First-principles data

| formula | space group | theory | result |
|---|---|---|---|
| La2SnTe | C2/c | DFT-r2SCAN | shear modulus 28 GPa; Young's modulus 72 GPa |
| triclinic ScPS4 (scandium thiophosphate) | P-1, #2 | DFT-HSE06 | computed band gap 2.73 eV |
| monoclinic Cd2Sb2O7 (cadmium pyroantimonate) | C2/m, #12 | GW (G0W0 from r2SCAN) | computed band gap 3.30 eV |
| CdZnSeS | R3m | AFQMC on cohesion (against r2SCAN+rVV10) | correction by AFQMC to the cohesive energy -0.13 eV per atom |